Calculated properties

At the HSE level, RbFeF4 (rubidium iron fluoride) [P4/mmm, tetragonal] ((001)-plane biaxial strain: +3%) shows a net spin moment of 0.00 μB per atom.

At the PET-MAD-S 1.6+D3(BJ) (machine-learned potential) level, Mg3 S2 Se1 [P3m1, trigonal] shows an average volume per atom of 23.5 Å³ per atom.

Experiment gives Zr3Al (Pm-3m) a density of 5.971 g/cm³ (X-ray density). According to r²SCAN, the Zr-Al compound Zr3Al [P6_3/mmc, hexagonal] has a calculated density of 5.923 g/cm3, a ⟨d_NN⟩ of 3.015 Å, a lattice parameter along the a axis of 6.203 Å, a unit cell dimension c of 5.059 Å and a mean bond length between the Al site and its 12 nearest neighbours of 3.084 Å.

According to DFT-LDA, Li7TaO6 (lithium tantalum oxide) [R3, rhombohedral] has an average volume per atom of 8.8 Å³ per atom.

According to DFT-LDA, Ba2ScBiO6 (barium scandium bismuth oxide) [P4/mmm, tetragonal] has a calculated E_g of 0.00 eV.

At the optB88-vdW level, a sheet of Bi2Te3 (bismuth telluride) shows an ionization potential of 5.60 eV.

According to MACE-MPA-0 (machine-learned potential), Ca2ZnO2Cl2 [I4/mmm] has a bulk modulus of 64 GPa.

According to r²SCAN, PbZnSnSe4 [I-4] (+2% uniaxial strain along [001], other dimensions held) has a calculated E_g of 0.91 eV.

As measured, ScN (Fm-3m) has a band gap of 0.9 eV. According to LAK, layered hexagonal ScN has a calculated E_g of 1.08 eV.

According to GGA-PBEsol, a sheet of In2S3 has an electron affinity of 4.18 eV.

According to GFN1-xTB (tight binding), InGaN2 (indium gallium nitride) [Pmc2_1, orthorhombic] (-1.5% [010] uniaxial strain) has an energy difference ΔE with respect to the unstrained lattice of 1.100 meV/atom and a stress along the uniaxial loading direction (positive for tension) of -1.557 GPa.

At the GGA-PBEsol level, Ta3WVC5 (tantalum tungsten vanadium carbide) [Imm2, orthorhombic] ((001)-plane biaxial strain: +2%) shows a lattice parameter along the a axis of 3.151 Å, a length of lattice vector b of 4.460 Å, a unit cell dimension c of 15.26 Å, a calculated density of 12.97 g/cm3, a ⟨d_NN⟩ of 2.182 Å and a shortest C–X distance (X in the first shell) of 2.157 Å.